TaHS in P-3m1 / DFT (r2SCAN) / energy relative to competing phases: -14 meV per atom / electronic density of states at the Fermi level N(E_F): 0.12 per eV per atom
InPd5Si in P4/mmm / DFT (r2SCAN) / energy relative to competing phases: -18 meV per atom / electronic density of states at the Fermi level N(E_F): 0.27 per eV per atom
AgCdI3 in Cc / hybrid DFT (HSE06) / energy relative to competing phases: 16 meV per atom
Li2O4PbSi in Pmn21 / DFT (r2SCAN) / energy relative to competing phases: 26 meV per atom
Na3NbO4 in P1 / DFT (r2SCAN) / energy relative to competing phases: 83 meV per atom
TiMnFeCo in F-43m / DFT (r2SCAN) / energy relative to competing phases: 105 meV per atom / electronic density of states at the Fermi level N(E_F): 0.79 per eV per atom
Cl4GaSc in P2/c / r2SCAN+D4 / energy relative to competing phases: 80 meV per atom
Li6Rh7Al16 in Fm-3m / DFT (r2SCAN) / energy relative to competing phases: -2 meV per atom / electronic density of states at the Fermi level N(E_F): 0.34 per eV per atom
CsGeRh in P4/nmm / r2SCAN+rVV10 / energy relative to competing phases: -62 meV per atom / electronic density of states at the Fermi level N(E_F): 0.18 per eV per atom
AlTi in Cmcm / DFT (r2SCAN) / energy relative to competing phases: 55 meV per atom / electronic density of states at the Fermi level N(E_F): 0.72 per eV per atom
Nb3Re in P4/mmm / DFT (r2SCAN) / energy relative to competing phases: 19 meV per atom / electronic density of states at the Fermi level N(E_F): 0.58 per eV per atom
TiCuGa2 in P4/mmm / r2SCAN+rVV10 / energy relative to competing phases: -31 meV per atom / electronic density of states at the Fermi level N(E_F): 0.38 per eV per atom
Li3P2 in Immm / DFT (r2SCAN) / energy relative to competing phases: 43 meV per atom / electronic density of states at the Fermi level N(E_F): 0.21 per eV per atom
B2RaS4 in I4 / r2SCAN+rVV10 / energy relative to competing phases: 43 meV per atom
O2Sc2Se11Ta4 in P-1 / r2SCAN+rVV10 / energy relative to competing phases: 61 meV per atom
ClCs2F5Pb2 in P4mm / DFT (r2SCAN) / energy relative to competing phases: 18 meV per atom
Cu4RbS2Te in P4/mmm / DFT (r2SCAN) / energy relative to competing phases: -10 meV per atom
AlLa2Lu in P4/mmm / DFT (r2SCAN) / energy relative to competing phases: 80 meV per atom / electronic density of states at the Fermi level N(E_F): 0.91 per eV per atom
Li7Zn5Ge3 in P-43m / DFT (r2SCAN) / energy relative to competing phases: 35 meV per atom / electronic density of states at the Fermi level N(E_F): 0.16 per eV per atom
AlNb3Zr2 in P63/mmc / DFT (r2SCAN) / energy relative to competing phases: 46 meV per atom / electronic density of states at the Fermi level N(E_F): 1.23 per eV per atom
RuAl2 in Fddd / DFT (r2SCAN) / energy relative to competing phases: -82 meV per atom
O5SeTi in P21/c / r2SCAN+rVV10 / energy relative to competing phases: 43 meV per atom
FeNiP4 in P21 / DFT (r2SCAN) / energy relative to competing phases: 23 meV per atom
LaNi2P2 in I4/mmm / DFT (r2SCAN) / energy relative to competing phases: 20 meV per atom / cohesive energy per atom: 5.05 eV/atom / electronic density of states at the Fermi level N(E_F): 0.38 per eV per atom